| Formula | System | Functional | Remark | ΔE_seg (bulk Mo substitutional reference, negative = exothermic segregation) [eV] |
|---|---|---|---|---|
| Ta at the (530)[001] Σ17 symmetric tilt GB in bcc Mo | one Mo atom replaced by solute per 0.87 nm² of GB, 1.9 Å from the boundary plane | r2SCAN | this method missed its lab check | 0.08 |